Relaxed structures from a DFT study of a Si dangling bond (backed by two Si and one Ge) near the interface of HfO2/SiO2 on Si0.75Ge0.25(001) strained to Si

They can include metastable forms and reference structures, such as a clean host or a free molecule. Learned potentials proposed many of the starting structures, and made any amorphous part.

A reaction's end (Ge22H5Hf33O130Si100, charge -1), relaxed in r2SCAN:
290
Lattice="10.8885 0 0 0 10.8885 0 1.0626 -0.3853 38.1647" pbc="T T T"
O 2.842 2.768 0.062
O 8.31 8.136 0.108
Si 4.048 3.864 0.226
Si 9.475 9.271 0.203
Si 1.597 1.75 0.332
Si 1.999 7.059 0.3
Si 4.069 9.387 0.278
Si 7.205 6.983 0.404
Si 7.502 1.801 0.492
Si 9.142 3.57 0.485
Ge 2.828 0.056 1.539
Si 0.244 8.14 1.498
Si 8.514 0.051 1.638
Si 5.675 2.775 1.607
Si 3.07 5.507 1.641
Ge 5.588 8.182 1.629
Ge 8.305 5.392 1.73
Ge 0.068 2.756 1.764
Si 4.293 1.377 2.936
Ge 1.556 4.213 2.999
Si 9.81 6.791 2.959
Si 1.518 9.524 2.968
Ge 7.019 9.614 2.971
Si 6.915 4.093 3.13
Si 4.336 6.808 3.111
Si 9.766 1.295 3.175
Ge 8.405 8.16 4.345
Si 5.61 0.045 4.37
Ge 2.932 2.737 4.357
Si 8.343 2.716 4.425
Si 0.2 5.511 4.434
Si 2.909 8.201 4.367
Si 0.257 -0.045 4.468
Si 5.651 5.473 4.512
Si 1.587 1.367 5.8
Si 6.971 1.372 5.751
Si 4.256 4.107 5.784
Si 9.73 4.099 5.777
Si 7.046 6.83 5.818
Si 1.562 6.858 5.755
Si 9.738 9.521 5.774
Si 4.283 9.551 5.764
Ge 8.349 0.006 7.131
Ge 5.609 2.721 7.147
Si 2.964 0.044 7.165
Si 0.205 2.732 7.151
Ge 2.902 5.484 7.157
Si 8.408 5.474 7.175
Si 5.661 8.197 7.15
Ge 11.065 8.151 7.173
Si 9.727 1.375 8.517
Si 1.534 4.107 8.54
Ge 6.994 4.122 8.547
Si 4.322 6.827 8.525
Ge 1.566 9.573 8.544
Si 4.288 1.373 8.589
Si 9.72 6.802 8.605
Si 7.002 9.537 8.557
Si 5.685 0.025 9.936
Si 11.016 0.004 9.904
Si 2.937 2.797 9.896
Si 5.624 5.482 9.939
Ge 2.971 8.173 9.937
Si 8.351 8.191 9.945
Ge 8.36 2.703 9.953
Si 11.095 5.444 9.95
Si 1.532 1.4 11.122
Si 4.299 4.121 11.347
Si 9.686 4.127 11.294
Si 1.578 6.809 11.306
Si 6.987 6.823 11.29
Si 4.364 9.557 11.292
Si 7.008 1.328 11.396
Si 9.709 9.525 11.358
Ge 2.917 0.093 12.493
Ge 11.049 2.674 12.547
Si 5.653 2.733 12.729
Si 2.963 5.529 12.708
Ge 8.383 5.545 12.717
Si 11.064 8.104 12.671
Si 8.344 -0.041 12.812
Ge 5.677 8.184 12.754
Si 1.588 9.573 13.847
Ge 1.471 4.154 13.913
Si 4.211 1.391 14.021
Si 9.751 1.34 14.073
Si 6.973 4.124 14.101
Si 4.221 6.918 14.197
Si 9.563 7.088 14.15
Ge 6.97 9.56 14.356
Si 2.572 2.552 15.201
Si 10.781 5.373 15.17
Si 0.523 0.173 15.292
Si 8.687 3.023 15.294
Si 3.222 8.797 15.327
Si 4.959 10.495 15.35
Si 5.823 5.722 15.439
O 1.553 1.377 15.723
O 9.758 4.182 15.774
O 7.091 6.638 15.907
Si 7.585 8.159 16.246
H 0.718 5.892 16.291
O 8.152 2.245 16.641
O 3.061 3.291 16.571
O 11.185 10.263 16.724
H 5.189 0.047 16.758
O 2.456 8.645 16.814
O 5.103 5.33 16.862
O 8.897 8.085 17.232
H 6.549 8.691 17.19
Si 1.268 9.359 17.672
Si 2.595 3.366 18.109
O 6.465 3.511 18.148
Si 7.87 2.706 18.157
O 1.071 3.955 18.238
O 10.051 5.905 18.216
Si 5.304 4.626 18.285
Si 9.806 7.491 18.411
O 11.229 8.256 18.419
O 2.69 1.889 18.741
O 9.234 3.454 18.667
O 3.816 4.201 18.811
Si 10.514 4.471 18.81
O 1.967 10.248 18.844
O 7.521 1.449 19.098
O 5.928 5.58 19.453
Si 2.071 0.743 19.668
O 9.035 7.703 19.863
O 0.571 1.269 20.05
O 6.696 10.051 20.154
Si 7.557 0.531 20.408
O 10.742 4.689 20.396
O 9.143 0.227 20.652
O 2.933 0.563 21.027
Si 6.382 5.173 20.953
Si 10.414 1.016 21.226
O 7.832 4.529 21.243
Si 9.204 7.967 21.442
Hf 6.011 8.769 21.456
O 5.284 4.139 21.595
O 6.38 6.635 21.683
O 7.07 1.215 21.787
O 3.25 5.743 21.83
O 10.344 8.954 21.828
Hf 9.719 4.441 21.984
O 10.04 2.393 22.081
O 4.16 8.211 22.07
O 7.845 8.533 22.249
O 2.844 3.128 22.323
Si 3.887 4.347 22.346
O 9.344 6.557 22.298
O 1.554 7.691 22.319
O 11.102 0.278 22.501
Si 3.015 7.168 22.539
O 5.419 10.243 22.729
Hf 3.139 1.02 22.927
O 11.289 4.791 23.316
Hf 0.711 9.227 23.311
Hf 7.572 6.6 23.505
O 2.609 9.943 23.455
Hf 6.581 0.831 23.672
O 4.897 1.926 23.732
O 1.604 1.802 23.915
O 3.841 4.573 24.009
O 6.463 4.97 23.991
Hf 10.445 1.527 24.118
O 8.855 4.833 24.134
O 8.413 1.952 24.17
O 3.342 7.181 24.216
O 5.877 7.578 24.226
Hf 1.848 3.814 24.338
Hf 4.452 9.169 24.282
O 11.463 7.813 24.834
Hf 10.425 6.017 24.888
O 10.643 10.587 24.898
O 8.722 7.428 24.957
O 6.228 10.126 25.045
O 3.723 0.313 25.235
Hf 7.503 3.577 25.179
Hf 5.034 5.891 25.153
O 11 3.051 25.426
O 1.375 5.462 25.63
O 6.576 1.647 25.697
Hf 4.537 2.171 25.871
O 2.719 2.996 26.069
O 5.586 3.983 26.107
Hf 2.157 7.296 26.175
O 3.716 8.75 26.191
O 6.698 6.247 26.494
O 3.755 5.997 26.676
O 8.607 9.748 26.683
O 9.791 5.976 26.77
Hf 6.826 -0.262 26.906
Hf 8.297 7.562 26.946
O 1.459 0.753 27.016
O 1.284 9.1 27.035
Hf 10.526 10.399 26.952
O 7.995 3.732 27.073
Hf 3.026 10.451 27.067
O 9.926 1.429 27.198
Hf 0.942 2.693 27.319
O 4.692 0.88 27.519
O 6.489 8.805 27.715
Hf 6.509 4.893 28.058
O 1.946 6.884 28.237
O 9.974 7.925 28.183
O 7.266 1.113 28.347
O 10.391 3.891 28.362
Hf 8.878 2.473 28.539
O 2.238 3.772 28.485
O 4.901 3.659 28.635
Hf 3.381 5.45 28.66
O 8.025 6.148 28.713
Hf 9.958 5.833 28.909
O 5.224 6.374 29.011
O 2.774 9.698 29.033
O 10.62 10.313 29.036
Hf 0.834 8.489 29.141
Hf 5.596 1.859 29.362
O 0.923 1.846 29.51
Hf 5.761 8.314 29.546
O 7.299 3.444 29.565
O 5.41 10.471 29.827
O 3.726 1.488 30.056
O 11.068 6.914 30.274
O 9.277 1.858 30.434
Hf 2.354 2.949 30.362
O 2.9 5.093 30.545
O 7.379 8.187 30.521
Hf 10.898 0.468 30.747
Hf 3.607 10.345 30.685
O 9.535 4.644 30.892
O 4.402 8.452 31.049
O 0.914 9.339 31.049
O 5.847 2.484 31.397
Hf 7.925 3.222 31.555
O 1.944 0.833 31.76
O 1.049 3.664 31.813
Si 10.57 4.481 32.113
Si 7.706 8.382 32.092
O 3.496 3.358 32.231
O 7.066 4.91 32.221
Hf 11.159 7.846 32.303
O 9.876 0.072 32.437
O 2.386 7.19 32.418
O 9.166 7.818 32.355
O 7.459 9.929 32.466
Hf 2.506 5.161 32.622
Si 4.828 2.579 32.672
O 7.799 1.681 32.782
O 11.227 5.79 32.781
O 6.494 7.569 32.906
O 3.206 9.815 32.861
O 4.258 1.093 33.036
Si 8.402 0.223 33.08
O 4.717 5.921 33.094
Hf 4.047 7.928 33.12
Si 2.744 0.454 33.15
O 9.742 3.565 33.207
Si 6.367 5.915 33.241
O 5.437 3.301 34.001
O 11.187 8.707 34.086
O 1.917 0.76 34.464
O 2.433 5.17 34.58
O 8.252 0.042 34.702
O 7.179 5.817 34.651
Si 9.967 3.414 34.873
O 3.407 7.582 34.972
O 11.497 2.866 35.197
O 8.773 2.486 35.403
O 9.628 4.896 35.407
O 9.25 7.451 35.383
O 3.478 2.527 35.466
Si 5.105 2.782 35.532
Si 10.747 8.122 35.52
Si 1.947 1.946 35.584
Si 8.48 6.043 35.613
Si 2.429 6.422 35.604
Si 7.793 1.218 35.714
O 6.181 1.544 35.659
O 11.808 6.953 35.867
O 5.441 3.78 36.775
O 10.811 9.197 36.763
O 1.852 1.259 37.043
O 2.834 5.85 37.07
O 7.865 5.969 37.11
O 8.119 0.755 37.213
H 5.783 9.571 37.232
H 10.696 3.611 37.325
O 4.02 7.902 37.958

A reaction's end (Ge22H5Hf33O130Si100, charge -1), relaxed in r2SCAN:
290
Lattice="10.8885 0 0 0 10.8885 0 1.0626 -0.3853 38.1647" pbc="T T T"
O 2.845 2.76 0.068
O 8.315 8.129 0.115
Si 4.05 3.858 0.229
Si 9.478 9.267 0.205
Si 1.597 1.745 0.333
Si 2 7.056 0.301
Si 4.072 9.385 0.286
Si 7.207 6.978 0.406
Si 7.503 1.798 0.495
Si 9.144 3.567 0.491
Ge 2.829 0.053 1.547
Si 0.245 8.136 1.505
Si 8.516 0.046 1.641
Si 5.678 2.771 1.615
Si 3.071 5.502 1.643
Ge 5.592 8.177 1.635
Ge 8.306 5.387 1.737
Ge 0.071 2.752 1.769
Si 4.295 1.372 2.946
Ge 1.561 4.207 3.005
Si 9.811 6.787 2.969
Si 1.522 9.519 2.977
Ge 7.023 9.608 2.978
Si 6.919 4.088 3.14
Si 4.338 6.802 3.115
Si 9.769 1.289 3.179
Si 5.615 0.037 4.378
Ge 2.935 2.733 4.368
Si 8.348 2.709 4.433
Si 0.205 5.505 4.442
Si 2.915 8.196 4.374
Ge 8.406 8.156 4.359
Si 5.653 5.469 4.521
Si 0.26 10.841 4.477
Si 1.59 1.364 5.814
Si 6.977 1.362 5.759
Si 4.263 4.103 5.795
Si 9.737 4.092 5.787
Si 7.044 6.826 5.834
Si 1.571 6.851 5.763
Si 4.287 9.543 5.776
Si 9.745 9.518 5.785
Ge 8.356 0 7.147
Si 2.97 0.039 7.175
Si 0.21 2.729 7.17
Ge 5.616 2.711 7.153
Ge 2.91 5.481 7.172
Si 8.412 5.468 7.181
Ge 11.076 8.146 7.18
Si 5.659 8.191 7.177
Si 9.736 1.367 8.538
Si 4.297 1.367 8.597
Si 1.548 4.103 8.559
Ge 7.002 4.112 8.55
Si 4.321 6.816 8.561
Si 9.728 6.798 8.607
Si 7.01 9.532 8.575
Ge 1.575 9.565 8.556
Si 5.692 0.025 9.949
Si 11.036 -0.001 9.922
Si 2.951 2.79 9.912
Ge 8.356 2.693 9.965
Si 11.102 5.45 9.959
Si 5.636 5.456 9.958
Ge 2.973 8.18 9.973
Si 8.363 8.177 9.955
Si 1.561 1.385 11.14
Si 9.706 4.112 11.29
Si 1.57 6.808 11.34
Si 6.981 6.825 11.298
Si 4.379 9.564 11.316
Si 7 1.337 11.42
Si 4.314 4.1 11.38
Si 9.695 9.54 11.369
Ge 2.977 0.124 12.539
Ge 11.067 2.658 12.544
Si 2.996 5.545 12.716
Ge 8.337 5.473 12.698
Si 11.112 8.19 12.696
Si 8.32 -0.047 12.823
Si 5.638 2.696 12.802
Ge 5.703 8.202 12.774
Ge 1.583 4.068 13.882
Si 1.674 9.594 13.894
Si 9.771 1.313 14.054
Si 9.745 6.858 14.08
Si 4.339 1.242 14.162
Si 6.979 4.097 14.163
Si 4.232 6.949 14.202
Ge 6.958 9.578 14.407
Si 2.674 2.483 15.213
Si 10.928 5.212 15.219
Si 0.555 0.182 15.291
Si 8.723 2.969 15.308
Si 5.841 5.775 15.434
Si 3.338 8.857 15.38
Si 8.238 7.868 15.608
O 1.562 1.394 15.74
Si 5.114 10.504 15.741
O 9.828 4.102 15.797
O 7.075 6.751 15.884
H 0.803 5.816 16.333
O 3.071 3.31 16.565
O 8.212 2.189 16.659
O 11.19 10.265 16.711
O 2.47 8.648 16.821
O 5.125 5.424 16.868
O 8.894 8.082 17.119
Si 1.28 9.367 17.663
O 6.49 3.549 18.025
Si 7.879 2.724 18.141
Si 2.603 3.379 18.102
O 1.082 3.982 18.242
O 10.045 5.922 18.168
Si 5.322 4.639 18.25
Si 9.788 7.513 18.345
O 11.216 8.268 18.386
O 2.688 1.906 18.742
O 9.235 3.485 18.655
O 3.839 4.212 18.785
Si 10.515 4.499 18.797
O 1.955 10.26 18.846
O 7.484 1.535 19.138
H 5.119 8.502 19.232
O 5.951 5.548 19.447
H 5.01 7.797 19.488
Si 2.07 0.757 19.667
O 9.006 7.743 19.79
O 0.572 1.29 20.05
O 6.687 10.113 20.153
Si 7.547 0.582 20.419
O 10.729 4.735 20.38
O 9.134 0.267 20.632
O 2.927 0.571 21.028
Si 6.372 5.164 20.961
Si 10.408 1.04 21.219
O 7.819 4.524 21.259
Si 9.176 7.985 21.381
Hf 5.973 8.788 21.4
O 5.268 4.132 21.594
O 6.343 6.637 21.669
O 7.074 1.25 21.808
O 3.252 5.756 21.825
O 10.326 8.955 21.789
Hf 9.716 4.464 21.977
O 10.043 2.417 22.077
O 4.149 8.229 22.123
O 9.31 6.574 22.239
O 7.813 8.544 22.186
O 2.824 3.14 22.323
Si 3.874 4.352 22.346
O 1.542 7.694 22.31
O 11.074 0.283 22.494
Si 2.999 7.171 22.55
O 5.396 10.264 22.709
Hf 3.127 1.022 22.934
O 11.285 4.817 23.308
Hf 0.684 9.23 23.29
Hf 7.557 6.617 23.476
O 2.576 9.952 23.455
Hf 6.562 0.84 23.672
O 4.882 1.943 23.731
O 1.587 1.81 23.91
O 3.83 4.581 24.008
O 6.457 4.985 23.982
Hf 10.429 1.534 24.114
O 8.848 4.851 24.111
O 8.404 1.965 24.172
O 3.321 7.174 24.223
O 5.869 7.582 24.23
Hf 1.834 3.822 24.334
Hf 4.445 9.168 24.257
O 11.449 7.819 24.822
Hf 10.413 6.025 24.887
O 8.707 7.435 24.94
O 10.624 10.591 24.89
O 6.214 10.129 25.034
O 3.709 0.329 25.222
Hf 7.497 3.59 25.169
Hf 5.028 5.899 25.151
O 10.985 3.064 25.42
O 1.36 5.469 25.634
O 6.564 1.655 25.693
Hf 4.526 2.182 25.868
O 2.706 3.005 26.065
O 5.579 3.993 26.098
Hf 2.146 7.304 26.166
O 3.703 8.76 26.173
O 6.687 6.253 26.495
O 3.746 6.005 26.674
O 8.593 9.753 26.676
O 9.769 5.982 26.765
Hf 6.809 -0.257 26.896
Hf 8.284 7.568 26.934
Hf 10.513 10.405 26.942
O 1.446 0.761 27.006
O 1.27 9.106 27.026
O 7.985 3.738 27.066
Hf 3.015 10.458 27.051
O 9.915 1.436 27.19
Hf 0.931 2.701 27.312
O 4.681 0.88 27.511
O 6.477 8.81 27.71
Hf 6.499 4.896 28.054
O 1.935 6.892 28.233
O 9.963 7.93 28.175
O 7.255 1.116 28.34
O 10.378 3.898 28.358
Hf 8.866 2.477 28.531
O 2.226 3.78 28.481
O 4.891 3.659 28.626
Hf 3.369 5.459 28.654
O 8.013 6.153 28.713
Hf 9.944 5.84 28.904
O 5.213 6.377 29.01
O 2.764 9.704 29.021
O 10.609 10.319 29.03
Hf 0.823 8.496 29.132
Hf 5.586 1.86 29.358
O 0.914 1.852 29.507
Hf 5.753 8.318 29.541
O 7.289 3.448 29.561
O 5.399 10.475 29.823
O 3.716 1.491 30.052
O 11.055 6.922 30.27
O 9.267 1.861 30.428
Hf 2.347 2.955 30.357
O 2.892 5.098 30.542
O 7.371 8.196 30.519
Hf 10.889 0.474 30.739
Hf 3.592 10.347 30.675
O 9.528 4.647 30.892
O 4.392 8.456 31.044
O 0.911 9.345 31.042
O 5.84 2.485 31.394
Hf 7.918 3.224 31.549
O 1.936 0.838 31.758
O 1.044 3.669 31.811
Si 10.565 4.485 32.112
Si 7.7 8.388 32.089
O 3.492 3.363 32.227
O 7.062 4.911 32.223
Hf 11.154 7.852 32.297
O 9.871 0.076 32.432
O 2.38 7.195 32.415
O 9.16 7.826 32.352
O 7.452 9.935 32.467
Hf 2.501 5.165 32.617
Si 4.823 2.583 32.67
O 7.796 1.687 32.782
O 11.222 5.796 32.777
O 6.489 7.573 32.903
O 3.199 9.819 32.856
O 4.251 1.099 33.038
Si 8.398 0.228 33.078
Si 2.737 0.458 33.146
O 4.713 5.926 33.092
Hf 4.042 7.933 33.114
O 9.742 3.568 33.21
Si 6.363 5.92 33.24
O 5.432 3.303 34.001
O 11.183 8.707 34.085
O 1.913 0.764 34.463
O 2.43 5.174 34.578
O 8.252 0.046 34.701
O 7.175 5.822 34.651
Si 9.966 3.417 34.874
O 3.405 7.587 34.969
O 11.495 2.869 35.203
O 8.773 2.488 35.407
O 9.626 4.898 35.41
O 9.247 7.453 35.387
O 3.476 2.528 35.471
Si 5.104 2.781 35.532
Si 10.746 8.122 35.519
Si 1.945 1.947 35.586
Si 8.477 6.044 35.613
Si 2.428 6.425 35.601
Si 7.793 1.22 35.714
O 6.181 1.545 35.658
O 11.807 6.954 35.868
O 5.441 3.776 36.779
O 10.81 9.195 36.766
O 1.852 1.258 37.045
O 2.836 5.854 37.068
O 7.864 5.969 37.112
O 8.117 0.757 37.215
H 5.786 9.571 37.241
H 10.698 3.611 37.332
O 4.022 7.901 37.967

A reaction's end (Ge22H5Hf33O130Si100, charge -1), relaxed in r2SCAN:
290
Lattice="10.8885 0 0 0 10.8885 0 1.0626 -0.3853 38.1647" pbc="T T T"
O 2.847 2.765 0.06
O 8.319 8.131 0.109
Si 4.049 3.866 0.225
Si 9.477 9.273 0.203
Si 1.598 1.751 0.33
Si 2 7.062 0.298
Si 4.073 9.389 0.277
Si 7.208 6.983 0.404
Si 7.503 1.805 0.491
Si 9.145 3.572 0.485
Ge 2.831 0.057 1.538
Si 0.247 8.143 1.5
Si 8.515 0.052 1.634
Si 5.678 2.778 1.608
Si 3.071 5.508 1.637
Ge 5.592 8.184 1.629
Ge 8.308 5.392 1.731
Ge 0.072 2.758 1.763
Si 4.298 1.377 2.936
Ge 1.563 4.212 2.998
Si 9.813 6.791 2.961
Si 1.524 9.524 2.97
Ge 7.025 9.614 2.971
Si 6.92 4.093 3.133
Si 4.34 6.807 3.107
Si 9.77 1.294 3.17
Ge 8.409 8.16 4.348
Si 5.618 0.043 4.37
Ge 2.938 2.737 4.356
Si 8.35 2.713 4.424
Si 0.207 5.51 4.433
Si 2.916 8.2 4.367
Si 0.26 -0.043 4.467
Si 5.654 5.473 4.512
Si 1.59 1.371 5.798
Si 6.981 1.367 5.751
Si 4.266 4.104 5.785
Si 9.74 4.095 5.776
Si 7.046 6.83 5.821
Si 1.573 6.853 5.755
Si 4.29 9.55 5.763
Si 9.748 9.519 5.775
Ge 8.363 0.004 7.136
Ge 5.621 2.716 7.146
Si 2.967 0.044 7.154
Si 0.215 2.736 7.159
Ge 2.911 5.478 7.161
Si 8.415 5.47 7.166
Ge 11.077 8.148 7.171
Si 5.662 8.195 7.161
Si 9.747 1.368 8.526
Ge 7.017 4.111 8.542
Si 4.326 6.816 8.539
Ge 1.584 9.568 8.537
Si 4.287 1.371 8.577
Si 1.548 4.106 8.555
Si 9.732 6.791 8.595
Si 7.015 9.535 8.558
Si 5.681 0.025 9.917
Si 11.055 0.004 9.906
Si 2.95 2.789 9.907
Si 5.638 5.455 9.933
Ge 2.965 8.164 9.949
Si 8.37 8.178 9.935
Ge 8.385 2.701 9.96
Si 11.1 5.45 9.959
Si 1.542 1.409 11.148
Si 9.741 4.095 11.313
Si 1.569 6.808 11.338
Si 6.995 6.814 11.271
Si 9.71 9.541 11.337
Si 4.375 9.551 11.279
Si 6.982 1.349 11.37
Si 4.294 4.135 11.357
Ge 2.964 0.103 12.497
Ge 11.129 2.7 12.62
Si 8.314 -0.037 12.74
Si 5.651 2.744 12.744
Si 2.923 5.493 12.729
Ge 8.355 5.473 12.683
Ge 5.683 8.161 12.726
Si 11.108 8.189 12.693
Si 1.66 9.616 13.895
Si 4.332 1.288 14.047
Si 9.721 1.302 14.004
Ge 1.814 3.871 14.044
Si 6.994 4.101 14.144
Si 9.82 6.776 14.081
Si 4.226 6.892 14.165
Ge 7.094 9.458 14.291
Si 11.039 5.106 15.181
Si 0.453 0.176 15.275
Si 8.725 2.964 15.299
Si 5.147 10.365 15.344
Si 5.85 5.759 15.426
Si 3.293 8.772 15.352
Si 8.306 7.785 15.588
O 1.247 1.544 15.675
Si 2.836 1.998 15.669
O 9.852 4.072 15.77
O 7.082 6.742 15.879
H 0.79 5.799 16.329
H 3.306 0.873 16.589
H 5.461 -0.09 16.734
O 8.16 2.228 16.656
O 3.035 3.286 16.671
O 11.174 10.227 16.693
O 2.496 8.66 16.83
O 5.141 5.404 16.862
O 8.914 8.086 17.104
Si 1.288 9.38 17.659
O 6.435 3.526 18.108
Si 7.847 2.729 18.153
Si 2.584 3.435 18.203
O 10.025 5.937 18.175
O 1.055 4.014 18.294
Si 5.308 4.675 18.276
Si 9.797 7.529 18.347
O 11.232 8.277 18.397
O 9.198 3.501 18.667
O 3.814 4.315 18.835
Si 10.479 4.518 18.814
O 1.963 10.312 18.81
O 2.676 2.004 18.932
O 7.492 1.49 19.113
O 5.969 5.599 19.446
Si 2.034 0.765 19.709
O 9.005 7.768 19.787
O 11.398 1.237 20.057
O 6.626 10.089 20.148
Si 7.498 0.561 20.414
O 10.687 4.756 20.398
O 9.075 0.234 20.679
Si 6.364 5.191 20.96
O 2.862 0.523 21.08
Si 10.356 1.017 21.238
O 7.801 4.535 21.274
Si 9.179 7.994 21.381
Hf 5.975 8.797 21.457
O 5.255 4.16 21.585
O 6.347 6.658 21.682
O 7.01 1.246 21.792
O 3.221 5.754 21.834
O 10.341 8.953 21.78
Hf 9.693 4.46 21.992
O 10.013 2.411 22.078
O 4.128 8.229 22.074
O 9.299 6.583 22.242
O 7.827 8.566 22.205
O 2.827 3.135 22.335
Si 3.864 4.359 22.348
O 1.527 7.694 22.329
O 11.028 0.279 22.522
Si 2.989 7.179 22.544
O 5.38 10.267 22.737
Hf 3.115 1.023 22.962
O 11.271 4.814 23.317
Hf 0.671 9.232 23.303
Hf 7.56 6.626 23.485
O 2.565 9.943 23.483
Hf 6.552 0.853 23.681
O 4.877 1.954 23.748
O 1.566 1.813 23.913
O 3.822 4.592 24.011
O 6.449 4.998 23.985
Hf 10.411 1.538 24.128
O 8.838 4.862 24.123
O 8.383 1.976 24.166
O 3.324 7.194 24.22
O 5.862 7.603 24.218
Hf 1.826 3.827 24.336
Hf 4.427 9.18 24.284
O 11.439 7.825 24.837
Hf 10.409 6.029 24.896
O 8.705 7.446 24.948
O 10.612 10.598 24.908
O 6.202 10.145 25.049
Hf 5.02 5.914 25.147
O 3.698 0.337 25.229
Hf 7.483 3.602 25.174
O 10.976 3.074 25.428
O 1.359 5.476 25.635
O 6.559 1.666 25.706
Hf 4.522 2.193 25.881
O 2.698 3.009 26.065
O 5.57 4.006 26.099
Hf 2.139 7.312 26.173
O 3.7 8.767 26.194
O 6.68 6.265 26.492
O 3.741 6.015 26.674
O 8.583 9.762 26.686
O 9.766 5.989 26.772
Hf 6.8 -0.248 26.91
Hf 8.278 7.579 26.94
O 1.437 0.769 27.015
O 1.265 9.115 27.035
Hf 10.503 10.41 26.955
O 7.978 3.749 27.068
Hf 3.004 10.468 27.065
O 9.906 1.444 27.195
Hf 0.922 2.709 27.317
O 4.676 0.884 27.517
O 6.47 8.814 27.715
Hf 6.492 4.908 28.054
O 1.929 6.898 28.236
O 9.957 7.941 28.179
O 7.25 1.126 28.35
O 10.372 3.907 28.362
Hf 8.859 2.488 28.537
O 2.222 3.786 28.481
O 4.886 3.663 28.621
Hf 3.362 5.465 28.655
O 8.005 6.165 28.713
Hf 9.936 5.848 28.91
O 5.207 6.383 29.011
O 2.756 9.714 29.03
O 10.601 10.327 29.04
Hf 0.817 8.504 29.14
Hf 5.581 1.871 29.363
O 0.907 1.861 29.51
Hf 5.747 8.322 29.546
O 7.282 3.46 29.564
O 5.396 10.48 29.825
O 3.711 1.499 30.054
O 11.05 6.928 30.273
O 9.261 1.873 30.432
Hf 2.341 2.962 30.359
O 2.888 5.104 30.542
O 7.365 8.198 30.522
Hf 10.884 0.483 30.746
Hf 3.591 10.355 30.682
O 9.521 4.658 30.893
O 4.386 8.462 31.046
O 0.902 9.352 31.048
O 5.833 2.497 31.395
Hf 7.912 3.234 31.553
O 1.932 0.845 31.76
O 1.036 3.677 31.811
Si 10.557 4.493 32.112
Si 7.693 8.395 32.092
O 3.484 3.369 32.23
O 7.055 4.922 32.222
Hf 11.147 7.859 32.302
O 9.863 0.085 32.435
O 2.374 7.201 32.416
O 9.154 7.833 32.356
O 7.445 9.942 32.464
Hf 2.494 5.173 32.619
Si 4.816 2.591 32.672
O 7.785 1.694 32.782
O 11.215 5.802 32.779
O 6.481 7.581 32.907
O 3.195 9.826 32.858
O 4.247 1.104 33.035
Si 8.389 0.236 33.078
Si 2.733 0.465 33.148
O 4.707 5.933 33.093
Hf 4.036 7.939 33.118
O 9.733 3.575 33.207
Si 6.357 5.928 33.242
O 5.428 3.311 34
O 11.179 8.716 34.087
O 1.908 0.771 34.463
O 2.424 5.18 34.577
O 8.242 0.051 34.7
O 7.17 5.828 34.651
Si 9.96 3.423 34.873
O 3.397 7.592 34.97
O 11.49 2.874 35.197
O 8.766 2.494 35.404
O 9.621 4.904 35.407
O 9.242 7.46 35.384
O 3.47 2.537 35.466
Si 5.098 2.79 35.531
Si 10.74 8.13 35.52
Si 1.94 1.955 35.584
Si 8.473 6.051 35.612
Si 2.421 6.43 35.602
Si 7.786 1.226 35.713
O 6.173 1.552 35.657
O 11.8 6.96 35.867
O 5.438 3.787 36.775
O 10.807 9.204 36.764
O 1.849 1.266 37.043
O 2.83 5.858 37.066
O 7.861 5.975 37.11
O 8.113 0.762 37.212
H 5.785 9.573 37.231
H 10.697 3.617 37.325
O 4.023 7.904 37.958
